{"formula": "N2OZr2", "sg": "I4/mmm", "case": "under 4.5 GPa", "xc": "HSE06@PBE", "calculated electronic band gap [eV]": 3.0}
{"formula": "Au2Ti", "sg": "I4/mmm", "xc": "revPBE", "calculated electronic band gap [eV]": 0.0}